formula & symmetry & system & functional & remark & result \\
\hline
Cd5Se3Te2 & Imm2 & - & SevenNet-0+D3(BJ) (machine-learned potential) & without LO-TO splitting & top zone-centre optical mode 180 1/cm \\
ordered Na$_{0.5}$Li$_{0.5}$VS$_2$ & No. 164 & - & HSE06 hybrid DFT & - & formation energy from the elements -1.24 eV atom⁻¹ \\
Sn$_3$Pb$_5$O$_{12}$ & No. 1 & - & r2SCAN meta-GGA & - & length of lattice vector a 5.545 Å; length of lattice vector b 7.532 Å; c 7.752 Å; D$_{calc}$ 8.838 g/cc; avg. NN distance r$_{NN}$ 2.120 Å; minimum first-shell distance around O 2.009 Å \\
full-Heusler ZrRu$_2$Sn & - & +0.5% isotropic strain within the (001) plane & HSE06 hybrid DFT & - & cell volume per atom 16.5 Å^3/atom \\
BeZnSe$_2$ & No. 166 & - & DFT-LDA & - & average DOS within approximately ±0.2 eV of the Fermi level 0.223 states/eV per atom; mean carrier speed at the Fermi energy 4.608 10⁵ m/s \\
ordered Si$_{0.5}$Ge$_{0.5}$ & No. 166 & +3% isotropic strain within the (11$\bar{2}$0) plane & r2SCAN meta-GGA & - & c 39.63 Å; D$_{calc}$ 3.723 g/cc; avg. NN distance r$_{NN}$ 2.426 Å; minimum first-shell distance around Ge 2.445 Å; longest Ge–X distance (X = first-shell neighbor) 2.511 Å; strain perpendicular to the (11$\bar{2}$0) plane -1.109 % \\
Mg$_2$Ta$_2$Ti & No. 139 & - & MACE-MPA-0 (machine-learned potential) & - & lowest zone-centre optic mode frequency (negative when imaginary) 50.93 1/cm \\
CaAuSb & P63mc & -1.2% uniaxial strain along [1-100] & r2SCAN meta-GGA & - & average DOS within approximately ±0.2 eV of the Fermi level 0.064 states/eV per atom; E$_{strained}$ − E$_{unstrained}$ 1.119 meV per atom; uniaxial stress (tension positive) -1.195 GPa \\